Relaxed structures from a DFT study of the etch step (*O)3SiF + HF(g) + NH3(g) → (*O)2SiF2 + *OH + NH3(g) (HF breaking the Si-O back bond, with NH3 as the proton's relay; once the site has reacted with 1 HF) on bare α-quartz SiO2(0001), closed by siloxane bridges

They can include metastable forms, forms that only their symmetry keeps from distorting, and reference structures, such as a clean host or a free molecule. Many lattices were held, and may come from another functional. Learned potentials proposed many of the starting structures, and made any amorphous part.

A slab (2 F, 19 H, 1 N, 77 O and 35 Si atoms), relaxed in r2SCAN+rVV10 with the first 56 atoms held:
134
Lattice="12.8783 0 0 -6.4392 11.153 0 0 0 25" pbc="T T F"
O 4.898 0.035 6
H 0.004 0.703 6.009
O 0.299 1.628 6
H 8.283 2.296 6.009
O 8.578 3.221 6
H 3.683 3.89 6.009
O 3.978 4.815 6
H -0.916 5.483 6.009
O -0.621 6.408 6
H 7.363 7.076 6.009
O 7.658 8.001 6
H 2.764 8.669 6.009
O 3.058 9.595 6
H -1.836 10.263 6.009
H 6.634 0.006 6.192
H 2.035 1.599 6.192
H 10.314 3.192 6.192
H 5.714 4.786 6.192
H 1.115 6.379 6.192
H -3.484 7.972 6.192
H 4.794 9.565 6.192
O 7.541 0.274 6.441
O 2.942 1.867 6.441
O -1.658 3.46 6.441
O 6.621 5.053 6.441
O 2.022 6.647 6.441
O -2.578 8.24 6.441
O 5.701 9.833 6.441
Si 4.106 0.968 7.098
Si -0.493 2.562 7.098
Si 7.786 4.155 7.098
Si 3.187 5.748 7.098
Si -1.413 7.341 7.098
Si 6.866 8.935 7.098
Si 2.267 10.528 7.098
O 9.677 0.513 7.697
O 5.077 2.107 7.697
O 0.478 3.7 7.697
O 8.757 5.293 7.697
O 4.157 6.887 7.697
O -0.442 8.48 7.697
O -5.042 10.073 7.697
O -0.869 1.538 8.291
O 7.41 3.131 8.291
O 2.81 4.724 8.291
O -1.789 6.317 8.291
O 6.49 7.911 8.291
O 1.891 9.504 8.291
O -2.709 11.097 8.291
Si 10.744 0.739 8.89
Si 6.144 2.333 8.89
Si 1.545 3.926 8.89
Si -3.054 5.519 8.89
Si 5.225 7.113 8.89
Si 0.625 8.706 8.89
Si -3.974 10.299 8.89
O 10.217 4.055 9.413
O 4.713 10.435 9.44
O 6.547 0.879 9.451
O 1.936 2.48 9.472
O 5.636 5.662 9.453
O 0.983 7.245 9.486
O -3.542 8.859 9.467
O 10.169 1.584 10.138
O 5.544 3.164 10.129
O 0.93 4.748 10.142
O -3.631 6.358 10.135
O 4.625 7.944 10.13
O 0.053 9.548 10.139
O -4.584 11.134 10.127
Si 1.858 1.473 10.728
Si 10.276 3.099 10.713
Si 5.57 4.665 10.713
Si -3.616 7.856 10.723
Si 4.631 9.449 10.705
Si 0.044 11.051 10.723
Si 0.94 6.257 10.753
H -0.491 3.79 11.048
O -1.269 3.479 11.531
O 5.174 0 11.677
O 7.732 0.271 11.679
O 0.542 1.613 11.671
O 3.108 1.816 11.69
O 4.263 4.79 11.669
O 6.838 4.982 11.66
O -0.341 6.242 11.748
O 2.208 6.613 11.684
O 7.948 7.988 11.664
O -2.359 8.172 11.695
O 3.323 9.573 11.655
O 5.884 9.792 11.667
O 9.102 3.281 11.798
Si 7.882 0.361 13.296
Si 0.49 1.483 13.296
Si 3.245 1.909 13.305
Si 4.24 4.621 13.293
Si 6.99 5.058 13.278
Si 2.347 6.698 13.303
Si 7.909 7.806 13.287
Si -2.236 8.276 13.313
Si 3.287 9.419 13.278
Si 6.03 9.883 13.277
Si -1.29 11.008 13.305
Si 8.963 3.044 13.405
Si -0.385 6.151 13.382
O 8.988 1.455 13.668
O 4.28 3.066 13.694
O 7.989 6.25 13.671
O 3.372 7.867 13.691
O -1.218 9.45 13.71
O -5.845 11.065 13.668
O 7.542 3.66 13.825
O 6.566 8.478 13.848
O 1.952 10.082 13.85
O 3.793 0.504 13.867
O 6.424 0.625 13.928
O 1.787 2.214 13.925
O -0.272 4.656 13.949
O 2.902 5.296 13.862
O 5.536 5.341 13.92
O -1.718 6.867 13.9
O 0.897 6.971 13.937
O -3.697 8.561 13.932
O 4.574 10.163 13.922
O -0.826 2.065 13.993
O 10.125 3.81 14.204
Si -1.229 3.521 14.563
H 10.831 0.423 15.696
F -1.028 3.495 16.124
F 8.599 2.415 16.293
H 9.32 1.755 16.437
N 10.48 0.721 16.602
H 11.254 1.124 17.119
H 3.739 11.041 17.095

A slab (2 F, 19 H, 1 N, 77 O and 35 Si atoms), relaxed in r2SCAN+rVV10 with the first 56 atoms held:
134
Lattice="12.8783 0 0 -6.4392 11.153 0 0 0 25" pbc="T T F"
O 4.898 0.035 6
H 0.004 0.703 6.009
O 0.299 1.628 6
H 8.283 2.296 6.009
O 8.578 3.221 6
H 3.683 3.89 6.009
O 3.978 4.815 6
H -0.916 5.483 6.009
O -0.621 6.408 6
H 7.363 7.076 6.009
O 7.658 8.001 6
H 2.764 8.669 6.009
O 3.058 9.595 6
H -1.836 10.263 6.009
H 6.634 0.006 6.192
H 2.035 1.599 6.192
H 10.314 3.192 6.192
H 5.714 4.786 6.192
H 1.115 6.379 6.192
H -3.484 7.972 6.192
H 4.794 9.565 6.192
O 7.541 0.274 6.441
O 2.942 1.867 6.441
O -1.658 3.46 6.441
O 6.621 5.053 6.441
O 2.022 6.647 6.441
O -2.578 8.24 6.441
O 5.701 9.833 6.441
Si 4.106 0.968 7.098
Si -0.493 2.562 7.098
Si 7.786 4.155 7.098
Si 3.187 5.748 7.098
Si -1.413 7.341 7.098
Si 6.866 8.935 7.098
Si 2.267 10.528 7.098
O 9.677 0.513 7.697
O 5.077 2.107 7.697
O 0.478 3.7 7.697
O 8.757 5.293 7.697
O 4.157 6.887 7.697
O -0.442 8.48 7.697
O -5.042 10.073 7.697
O -0.869 1.538 8.291
O 7.41 3.131 8.291
O 2.81 4.724 8.291
O -1.789 6.317 8.291
O 6.49 7.911 8.291
O 1.891 9.504 8.291
O -2.709 11.097 8.291
Si 10.744 0.739 8.89
Si 6.144 2.333 8.89
Si 1.545 3.926 8.89
Si -3.054 5.519 8.89
Si 5.225 7.113 8.89
Si 0.625 8.706 8.89
Si -3.974 10.299 8.89
O 10.212 4.05 9.397
O 5.642 5.661 9.441
O 4.714 10.432 9.436
O 6.562 0.885 9.453
O 1.924 2.481 9.49
O 0.98 7.247 9.486
O -3.537 8.859 9.459
O 10.128 1.568 10.121
O 5.547 3.166 10.128
O 0.924 4.752 10.133
O -3.627 6.36 10.136
O 4.64 7.941 10.14
O 0.081 9.558 10.147
O -4.594 11.137 10.126
Si 1.853 1.472 10.747
Si 10.27 3.083 10.688
Si 5.576 4.669 10.705
Si -3.6 7.861 10.718
Si 4.639 9.448 10.699
Si 0.078 11.061 10.729
Si 0.916 6.255 10.754
H -0.498 3.787 11.041
O -1.258 3.389 11.482
O 5.214 0.007 11.688
O 7.768 0.298 11.686
O 0.566 1.616 11.731
O 3.129 1.793 11.685
O 4.269 4.805 11.655
O 6.844 4.994 11.651
O -0.373 6.236 11.726
O 2.184 6.603 11.693
O 7.963 8.002 11.66
O -2.343 8.189 11.682
O 3.336 9.555 11.661
O 5.892 9.818 11.657
O 9.091 3.273 11.769
Si 7.915 0.403 13.3
Si 3.286 1.896 13.296
Si 4.252 4.617 13.276
Si 6.996 5.073 13.268
Si 2.296 6.651 13.316
Si 7.941 7.822 13.281
Si -2.2 8.257 13.303
Si 3.272 9.384 13.274
Si 6.057 9.903 13.256
Si -1.253 10.993 13.311
Si 0.501 1.552 13.363
Si 9.005 3.106 13.383
Si -0.437 6.032 13.365
O 8.99 1.515 13.721
O 4.333 3.056 13.656
O 7.989 6.268 13.671
O 3.302 7.845 13.718
O -1.177 9.432 13.703
O -5.877 11.104 13.718
O 7.558 3.68 13.82
O -0.371 4.523 13.81
O 6.604 8.51 13.847
O 3.831 0.492 13.871
O 6.452 0.626 13.943
O 2.911 5.265 13.858
O 5.54 5.352 13.911
O -1.737 6.835 13.879
O 0.845 6.868 13.948
O -3.663 8.574 13.922
O 1.988 10.124 13.863
O 4.584 10.104 13.926
O 1.854 2.208 13.959
O -0.748 2.1 14.174
O 10.125 3.927 14.153
Si -1.311 3.523 14.829
H 4.755 10.822 15.543
F 10.678 2.52 16.005
F -0.689 4.225 16.138
H 11.146 1.216 16.261
N 11.493 0.191 16.383
H 12.51 0.182 16.418
H 4.674 10.918 17.222

A slab (2 F, 19 H, 1 N, 77 O and 35 Si atoms), relaxed in r2SCAN+rVV10 with the first 56 atoms held:
134
Lattice="12.8783 0 0 -6.4392 11.153 0 0 0 25" pbc="T T F"
O 4.898 0.035 6
H 0.004 0.703 6.009
O 0.299 1.628 6
H 8.283 2.296 6.009
O 8.578 3.221 6
H 3.683 3.89 6.009
O 3.978 4.815 6
H -0.916 5.483 6.009
O -0.621 6.408 6
H 7.363 7.076 6.009
O 7.658 8.001 6
H 2.764 8.669 6.009
O 3.058 9.595 6
H -1.836 10.263 6.009
H 6.634 0.006 6.192
H 2.035 1.599 6.192
H 10.314 3.192 6.192
H 5.714 4.786 6.192
H 1.115 6.379 6.192
H -3.484 7.972 6.192
H 4.794 9.565 6.192
O 7.541 0.274 6.441
O 2.942 1.867 6.441
O -1.658 3.46 6.441
O 6.621 5.053 6.441
O 2.022 6.647 6.441
O -2.578 8.24 6.441
O 5.701 9.833 6.441
Si 4.106 0.968 7.098
Si -0.493 2.562 7.098
Si 7.786 4.155 7.098
Si 3.187 5.748 7.098
Si -1.413 7.341 7.098
Si 6.866 8.935 7.098
Si 2.267 10.528 7.098
O 9.677 0.513 7.697
O 5.077 2.107 7.697
O 0.478 3.7 7.697
O 8.757 5.293 7.697
O 4.157 6.887 7.697
O -0.442 8.48 7.697
O -5.042 10.073 7.697
O -0.869 1.538 8.291
O 7.41 3.131 8.291
O 2.81 4.724 8.291
O -1.789 6.317 8.291
O 6.49 7.911 8.291
O 1.891 9.504 8.291
O -2.709 11.097 8.291
Si 10.744 0.739 8.89
Si 6.144 2.333 8.89
Si 1.545 3.926 8.89
Si -3.054 5.519 8.89
Si 5.225 7.113 8.89
Si 0.625 8.706 8.89
Si -3.974 10.299 8.89
O 10.156 4.052 9.442
O -3.547 8.852 9.442
O 4.707 10.432 9.437
O 6.555 0.881 9.451
O 1.906 2.478 9.485
O 5.653 5.672 9.473
O 1.017 7.258 9.482
O 10.168 1.583 10.144
O 5.528 3.161 10.118
O 0.94 4.773 10.123
O -3.642 6.364 10.126
O 4.631 7.946 10.133
O 0.067 9.553 10.145
O -4.582 11.127 10.128
Si 1.832 1.464 10.741
Si 10.37 3.091 10.726
Si 5.59 4.654 10.718
Si 0.953 6.273 10.75
Si -3.629 7.863 10.706
Si 4.624 9.45 10.703
Si 0.043 11.058 10.724
H -0.399 3.89 10.851
O -1.098 3.46 11.361
O 7.93 7.999 11.644
O 3.302 9.555 11.644
O 5.17 0.005 11.673
O 7.725 0.31 11.692
O 0.531 1.551 11.694
O 3.092 1.822 11.686
O 4.298 4.793 11.685
O 6.885 4.894 11.657
O -0.34 6.284 11.714
O 2.222 6.58 11.695
O -2.372 8.198 11.665
O 5.859 9.817 11.68
O 9.343 3.259 11.965
Si 7.839 0.345 13.306
Si 0.407 1.56 13.323
Si 3.203 1.899 13.303
Si 4.268 4.587 13.305
Si 7.041 5.018 13.272
Si -0.401 6.093 13.349
Si 2.334 6.646 13.318
Si 7.904 7.817 13.267
Si -2.237 8.254 13.284
Si 3.248 9.376 13.259
Si 6.009 9.907 13.288
Si -1.331 10.991 13.297
Si 9.091 3.016 13.542
O 7.989 6.259 13.641
O 4.278 3.027 13.691
O 3.339 7.839 13.7
O -1.226 9.434 13.693
O -5.957 11.129 13.75
O 3.747 0.479 13.849
O 8.923 1.414 13.818
O -0.287 4.557 13.764
O -1.738 6.834 13.831
O 6.573 8.504 13.845
O 1.917 10.056 13.835
O 6.382 0.603 13.944
O 1.759 2.231 13.927
O 7.643 3.659 13.863
O 2.941 5.271 13.885
O 5.586 5.271 13.93
O 0.881 6.905 13.943
O -3.695 8.558 13.909
O 4.529 10.111 13.931
O -0.905 2.175 13.978
O 10.112 3.597 14.615
Si -1.147 3.741 14.915
H 11.305 1.199 15.126
H 9.772 0.935 15.711
N 10.755 0.782 15.94
F -1.325 5.049 15.887
H 4.498 10.936 15.989
F -0.522 2.912 16.179
H 11.03 1.278 16.785

A slab (2 F, 19 H, 1 N, 77 O and 35 Si atoms), relaxed in r2SCAN+rVV10 with the first 56 atoms held:
134
Lattice="12.8783 0 0 -6.4392 11.153 0 0 0 25" pbc="T T F"
O 4.898 0.035 6
H 0.004 0.703 6.009
O 0.299 1.628 6
H 8.283 2.296 6.009
O 8.578 3.221 6
H 3.683 3.89 6.009
O 3.978 4.815 6
H -0.916 5.483 6.009
O -0.621 6.408 6
H 7.363 7.076 6.009
O 7.658 8.001 6
H 2.764 8.669 6.009
O 3.058 9.595 6
H -1.836 10.263 6.009
H 6.634 0.006 6.192
H 2.035 1.599 6.192
H 10.314 3.192 6.192
H 5.714 4.786 6.192
H 1.115 6.379 6.192
H -3.484 7.972 6.192
H 4.794 9.565 6.192
O 7.541 0.274 6.441
O 2.942 1.867 6.441
O -1.658 3.46 6.441
O 6.621 5.053 6.441
O 2.022 6.647 6.441
O -2.578 8.24 6.441
O 5.701 9.833 6.441
Si 4.106 0.968 7.098
Si -0.493 2.562 7.098
Si 7.786 4.155 7.098
Si 3.187 5.748 7.098
Si -1.413 7.341 7.098
Si 6.866 8.935 7.098
Si 2.267 10.528 7.098
O 9.677 0.513 7.697
O 5.077 2.107 7.697
O 0.478 3.7 7.697
O 8.757 5.293 7.697
O 4.157 6.887 7.697
O -0.442 8.48 7.697
O -5.042 10.073 7.697
O -0.869 1.538 8.291
O 7.41 3.131 8.291
O 2.81 4.724 8.291
O -1.789 6.317 8.291
O 6.49 7.911 8.291
O 1.891 9.504 8.291
O -2.709 11.097 8.291
Si 10.744 0.739 8.89
Si 6.144 2.333 8.89
Si 1.545 3.926 8.89
Si -3.054 5.519 8.89
Si 5.225 7.113 8.89
Si 0.625 8.706 8.89
Si -3.974 10.299 8.89
O 6.559 0.883 9.449
O -3.557 8.844 9.434
O 4.699 10.429 9.43
O 1.903 2.472 9.471
O 10.177 4.061 9.461
O 5.649 5.674 9.483
O 0.99 7.252 9.486
O 5.517 3.16 10.115
O 0.945 4.766 10.131
O -3.633 6.362 10.131
O 4.593 7.939 10.116
O 0.072 9.559 10.15
O -4.564 11.119 10.135
O 10.198 1.597 10.155
Si 1.818 1.46 10.726
Si 5.575 4.65 10.722
Si 0.943 6.267 10.75
Si -3.64 7.863 10.703
Si 4.601 9.442 10.692
Si 0.043 11.068 10.73
Si 10.397 3.103 10.751
H -0.371 3.871 10.867
O -1.08 3.5 11.408
O 0.486 1.512 11.632
O 7.919 7.967 11.64
O 3.278 9.569 11.626
O 5.159 0.035 11.665
O 7.714 0.332 11.702
O 3.046 1.853 11.698
O 4.283 4.784 11.695
O 6.871 4.883 11.662
O -0.351 6.252 11.726
O 2.206 6.594 11.691
O -2.39 8.23 11.665
O 5.853 9.76 11.656
O 9.375 3.293 11.994
Si 3.242 9.41 13.247
Si 7.836 0.369 13.321
Si 0.352 1.423 13.256
Si 3.117 1.918 13.318
Si 4.239 4.597 13.316
Si 7.029 4.996 13.276
Si 2.33 6.683 13.309
Si 7.878 7.782 13.261
Si -2.284 8.328 13.282
Si 6.004 9.842 13.266
Si -1.351 11.053 13.293
Si -0.431 6.173 13.354
Si 9.09 3.008 13.556
O 7.999 6.225 13.644
O 4.174 3.05 13.738
O 3.332 7.868 13.685
O -1.27 9.495 13.699
O -5.853 11.005 13.665
O 3.715 0.515 13.848
O 8.935 1.422 13.818
O -1.076 1.873 13.796
O -1.756 6.921 13.842
O 6.518 8.417 13.823
O 1.9 10.067 13.825
O 6.371 0.644 13.941
O 1.637 2.199 13.897
O 7.631 3.637 13.862
O 5.575 5.25 13.936
O 2.921 5.309 13.889
O 0.872 6.941 13.933
O -3.749 8.573 13.904
O 4.54 10.115 13.895
O -0.46 4.693 13.984
H 11.471 1.399 14.663
O 10.056 3.654 14.668
Si -1.404 4.181 15.185
H 4.197 11.006 15.929
N 10.949 0.808 16.056
F -0.618 3.181 16.113
F -1.713 5.377 16.169
H 10.164 1.35 16.401
H 11.666 0.824 16.773

A slab (2 F, 19 H, 1 N, 77 O and 35 Si atoms), relaxed in r2SCAN+rVV10 with the first 56 atoms held:
134
Lattice="12.8783 0 0 -6.4392 11.153 0 0 0 25" pbc="T T F"
O 4.898 0.035 6
H 0.004 0.703 6.009
O 0.299 1.628 6
H 8.283 2.296 6.009
O 8.578 3.221 6
H 3.683 3.89 6.009
O 3.978 4.815 6
H -0.916 5.483 6.009
O -0.621 6.408 6
H 7.363 7.076 6.009
O 7.658 8.001 6
H 2.764 8.669 6.009
O 3.058 9.595 6
H -1.836 10.263 6.009
H 6.634 0.006 6.192
H 2.035 1.599 6.192
H 10.314 3.192 6.192
H 5.714 4.786 6.192
H 1.115 6.379 6.192
H -3.484 7.972 6.192
H 4.794 9.565 6.192
O 7.541 0.274 6.441
O 2.942 1.867 6.441
O -1.658 3.46 6.441
O 6.621 5.053 6.441
O 2.022 6.647 6.441
O -2.578 8.24 6.441
O 5.701 9.833 6.441
Si 4.106 0.968 7.098
Si -0.493 2.562 7.098
Si 7.786 4.155 7.098
Si 3.187 5.748 7.098
Si -1.413 7.341 7.098
Si 6.866 8.935 7.098
Si 2.267 10.528 7.098
O 9.677 0.513 7.697
O 5.077 2.107 7.697
O 0.478 3.7 7.697
O 8.757 5.293 7.697
O 4.157 6.887 7.697
O -0.442 8.48 7.697
O -5.042 10.073 7.697
O -0.869 1.538 8.291
O 7.41 3.131 8.291
O 2.81 4.724 8.291
O -1.789 6.317 8.291
O 6.49 7.911 8.291
O 1.891 9.504 8.291
O -2.709 11.097 8.291
Si 10.744 0.739 8.89
Si 6.144 2.333 8.89
Si 1.545 3.926 8.89
Si -3.054 5.519 8.89
Si 5.225 7.113 8.89
Si 0.625 8.706 8.89
Si -3.974 10.299 8.89
O 10.228 4.053 9.402
O 4.711 10.435 9.438
O 6.556 0.886 9.462
O 1.931 2.475 9.462
O 5.638 5.664 9.456
O 0.975 7.241 9.482
O -3.549 8.855 9.465
O 10.171 1.585 10.139
O 5.535 3.168 10.122
O 0.93 4.745 10.145
O -3.635 6.353 10.135
O 4.62 7.944 10.127
O 0.066 9.553 10.142
O -4.582 11.133 10.129
Si 1.852 1.474 10.722
Si 10.283 3.101 10.702
Si 5.563 4.665 10.713
Si -3.625 7.853 10.721
Si 4.623 9.448 10.703
Si 0.048 11.055 10.738
Si 0.935 6.257 10.751
H -0.489 3.796 11.056
O -1.271 3.486 11.532
O 3.314 9.576 11.65
O 7.713 0.281 11.719
O 0.531 1.607 11.661
O 3.096 1.835 11.684
O 4.259 4.792 11.67
O 6.832 4.975 11.663
O -0.347 6.238 11.746
O 2.201 6.615 11.682
O 7.938 7.981 11.662
O -2.368 8.166 11.692
O 5.877 9.79 11.664
O -1.286 11.147 11.663
O 9.103 3.297 11.78
Si 0.478 1.478 13.285
Si 3.228 1.911 13.3
Si 4.23 4.618 13.294
Si 6.98 5.057 13.279
Si 2.341 6.7 13.302
Si 7.899 7.807 13.285
Si -2.246 8.278 13.31
Si 3.269 9.422 13.274
Si 6.016 9.881 13.274
Si -1.315 11.01 13.293
Si 7.853 0.361 13.353
Si 8.954 3.041 13.373
Si -0.394 6.154 13.38
O 8.973 1.465 13.673
O 4.266 3.063 13.696
O 7.98 6.25 13.673
O 3.368 7.868 13.68
O -1.23 9.452 13.7
O -5.858 11.064 13.666
O 3.757 0.494 13.844
O 7.544 3.662 13.829
O 6.556 8.477 13.847
O 1.928 10.065 13.845
O 6.377 0.646 13.922
O 1.768 2.22 13.917
O 2.894 5.296 13.859
O 5.528 5.334 13.925
O -1.729 6.868 13.897
O 0.889 6.967 13.938
O -3.707 8.56 13.928
O 4.56 10.164 13.915
O -0.843 2.063 13.973
O -0.295 4.658 13.952
O 10.095 3.783 14.232
Si -1.242 3.513 14.55
H 10.947 0.299 15.76
F -1.052 3.473 16.117
F 8.02 0.663 16.176
H 8.988 0.661 16.388
N 10.519 0.606 16.629
H 10.938 1.493 16.888
H 4.322 11.086 17.348

A slab (2 F, 19 H, 1 N, 77 O and 35 Si atoms), relaxed in r2SCAN+rVV10 with the first 56 atoms held:
134
Lattice="12.8783 0 0 -6.4392 11.153 0 0 0 25" pbc="T T F"
O 4.898 0.035 6
H 0.004 0.703 6.009
O 0.299 1.628 6
H 8.283 2.296 6.009
O 8.578 3.221 6
H 3.683 3.89 6.009
O 3.978 4.815 6
H -0.916 5.483 6.009
O -0.621 6.408 6
H 7.363 7.076 6.009
O 7.658 8.001 6
H 2.764 8.669 6.009
O 3.058 9.595 6
H -1.836 10.263 6.009
H 6.634 0.006 6.192
H 2.035 1.599 6.192
H 10.314 3.192 6.192
H 5.714 4.786 6.192
H 1.115 6.379 6.192
H -3.484 7.972 6.192
H 4.794 9.565 6.192
O 7.541 0.274 6.441
O 2.942 1.867 6.441
O -1.658 3.46 6.441
O 6.621 5.053 6.441
O 2.022 6.647 6.441
O -2.578 8.24 6.441
O 5.701 9.833 6.441
Si 4.106 0.968 7.098
Si -0.493 2.562 7.098
Si 7.786 4.155 7.098
Si 3.187 5.748 7.098
Si -1.413 7.341 7.098
Si 6.866 8.935 7.098
Si 2.267 10.528 7.098
O 9.677 0.513 7.697
O 5.077 2.107 7.697
O 0.478 3.7 7.697
O 8.757 5.293 7.697
O 4.157 6.887 7.697
O -0.442 8.48 7.697
O -5.042 10.073 7.697
O -0.869 1.538 8.291
O 7.41 3.131 8.291
O 2.81 4.724 8.291
O -1.789 6.317 8.291
O 6.49 7.911 8.291
O 1.891 9.504 8.291
O -2.709 11.097 8.291
Si 10.744 0.739 8.89
Si 6.144 2.333 8.89
Si 1.545 3.926 8.89
Si -3.054 5.519 8.89
Si 5.225 7.113 8.89
Si 0.625 8.706 8.89
Si -3.974 10.299 8.89
O 6.546 0.879 9.448
O 10.208 4.054 9.415
O 5.633 5.66 9.448
O 4.72 10.438 9.443
O 1.944 2.472 9.464
O 0.983 7.248 9.486
O -3.543 8.862 9.468
O 10.153 1.577 10.134
O 5.548 3.165 10.131
O 0.971 4.749 10.145
O -3.634 6.361 10.132
O 4.632 7.946 10.133
O 0.041 9.547 10.132
O -4.58 11.137 10.136
Si 1.886 1.479 10.724
Si 10.248 3.093 10.71
Si 5.567 4.668 10.712
Si 0.943 6.246 10.748
Si -3.614 7.857 10.723
Si 4.638 9.449 10.706
Si 0.04 11.047 10.717
H -0.475 2.984 11.335
O -1.305 3.428 11.553
O 5.175 0.002 11.677
O 7.736 0.253 11.667
O 0.564 1.655 11.686
O 3.122 1.814 11.7
O 4.261 4.789 11.668
O 6.83 5.002 11.66
O -0.341 6.253 11.74
O 2.206 6.624 11.686
O 7.952 7.992 11.668
O -2.355 8.175 11.691
O 3.336 9.575 11.663
O 5.893 9.799 11.665
O 9.059 3.327 11.77
Si 7.894 0.361 13.28
Si 0.521 1.478 13.327
Si 3.274 1.91 13.315
Si 4.244 4.63 13.294
Si 6.988 5.067 13.277
Si 2.344 6.7 13.302
Si 7.921 7.806 13.289
Si -2.226 8.271 13.309
Si 3.299 9.418 13.284
Si 6.042 9.88 13.275
Si -1.275 11.002 13.304
Si 8.952 3.057 13.376
Si -0.382 6.147 13.367
O 9.001 1.465 13.617
O 4.302 3.073 13.696
O 7.998 6.25 13.671
O 3.372 7.867 13.697
O -1.203 9.443 13.704
O -5.817 11.058 13.653
O 7.535 3.665 13.82
O 3.814 0.502 13.873
O 6.439 0.626 13.918
O 1.818 2.208 13.946
O -0.269 4.65 13.934
O 2.902 5.296 13.86
O 5.536 5.356 13.92
O -1.717 6.859 13.893
O 0.895 6.966 13.941
O 6.578 8.478 13.851
O -3.685 8.563 13.931
O 1.97 10.093 13.855
O 4.59 10.162 13.927
O -0.8 2.061 14.006
O 10.123 3.802 14.181
Si -1.232 3.523 14.548
H 10.74 0.306 15.737
F -1.046 3.507 16.113
F 8.529 2.373 16.224
H 9.273 1.743 16.391
N 10.47 0.764 16.603
H 11.276 1.272 16.951
H 10.249 0.039 17.277

A slab (2 F, 19 H, 1 N, 77 O and 35 Si atoms), relaxed in r2SCAN+rVV10 with the first 56 atoms held:
134
Lattice="12.8783 0 0 -6.4392 11.153 0 0 0 25" pbc="T T F"
O 4.898 0.035 6
H 0.004 0.703 6.009
O 0.299 1.628 6
H 8.283 2.296 6.009
O 8.578 3.221 6
H 3.683 3.89 6.009
O 3.978 4.815 6
H -0.916 5.483 6.009
O -0.621 6.408 6
H 7.363 7.076 6.009
O 7.658 8.001 6
H 2.764 8.669 6.009
O 3.058 9.595 6
H -1.836 10.263 6.009
H 6.634 0.006 6.192
H 2.035 1.599 6.192
H 10.314 3.192 6.192
H 5.714 4.786 6.192
H 1.115 6.379 6.192
H -3.484 7.972 6.192
H 4.794 9.565 6.192
O 7.541 0.274 6.441
O 2.942 1.867 6.441
O -1.658 3.46 6.441
O 6.621 5.053 6.441
O 2.022 6.647 6.441
O -2.578 8.24 6.441
O 5.701 9.833 6.441
Si 4.106 0.968 7.098
Si -0.493 2.562 7.098
Si 7.786 4.155 7.098
Si 3.187 5.748 7.098
Si -1.413 7.341 7.098
Si 6.866 8.935 7.098
Si 2.267 10.528 7.098
O 9.677 0.513 7.697
O 5.077 2.107 7.697
O 0.478 3.7 7.697
O 8.757 5.293 7.697
O 4.157 6.887 7.697
O -0.442 8.48 7.697
O -5.042 10.073 7.697
O -0.869 1.538 8.291
O 7.41 3.131 8.291
O 2.81 4.724 8.291
O -1.789 6.317 8.291
O 6.49 7.911 8.291
O 1.891 9.504 8.291
O -2.709 11.097 8.291
Si 10.744 0.739 8.89
Si 6.144 2.333 8.89
Si 1.545 3.926 8.89
Si -3.054 5.519 8.89
Si 5.225 7.113 8.89
Si 0.625 8.706 8.89
Si -3.974 10.299 8.89
O 10.195 4.05 9.413
O 4.718 10.438 9.442
O 6.55 0.883 9.452
O 1.949 2.47 9.456
O 5.645 5.665 9.457
O 0.968 7.247 9.494
O -3.555 8.853 9.453
O 10.151 1.575 10.136
O 5.547 3.167 10.13
O 0.972 4.748 10.144
O -3.629 6.357 10.137
O 4.624 7.944 10.128
O 0.061 9.558 10.138
O -4.574 11.133 10.139
Si 1.889 1.48 10.719
Si 10.259 3.089 10.704
Si 5.569 4.667 10.714
Si -3.616 7.858 10.714
Si 4.631 9.447 10.704
Si 0.054 11.056 10.725
Si 0.935 6.243 10.759
H -0.468 2.978 11.348
O -1.298 3.437 11.537
O 5.186 0.003 11.684
O 7.74 0.297 11.681
O 0.564 1.659 11.673
O 3.124 1.813 11.696
O 4.267 4.795 11.672
O 6.838 4.982 11.67
O 2.208 6.621 11.683
O 7.949 7.976 11.662
O -2.362 8.209 11.672
O 3.326 9.579 11.657
O 5.891 9.786 11.659
O 9.073 3.313 11.781
O -0.338 6.241 11.759
Si 7.885 0.361 13.298
Si 0.516 1.472 13.316
Si 3.266 1.908 13.313
Si 4.233 4.631 13.295
Si 6.983 5.069 13.282
Si 2.334 6.706 13.302
Si 7.913 7.817 13.282
Si -2.228 8.269 13.291
Si 3.297 9.419 13.283
Si 6.03 9.883 13.271
Si -1.281 10.995 13.309
Si 8.968 3.06 13.377
Si -0.386 6.137 13.398
O -5.81 11.051 13.631
O 8.955 1.484 13.706
O 4.294 3.073 13.696
O 7.988 6.258 13.69
O 3.372 7.867 13.689
O -1.209 9.437 13.705
O -1.761 6.835 13.838
O 6.573 8.481 13.849
O 1.958 10.088 13.843
O 3.807 0.5 13.872
O 6.428 0.619 13.938
O 1.81 2.204 13.939
O 7.565 3.689 13.858
O -0.275 4.624 13.922
O 2.897 5.301 13.859
O 5.533 5.346 13.929
O 0.887 6.977 13.935
O -3.687 8.557 13.928
O 4.583 10.169 13.912
O -0.815 2.054 13.967
O 10.118 3.782 14.238
Si -1.212 3.501 14.57
H 9.342 5.87 15.622
F -1.053 3.425 16.128
F -0.634 6.274 16.324
H -1.611 6.185 16.454
N -3.156 5.995 16.555
H -3.624 6.792 16.974
H 9.48 5.174 17.099
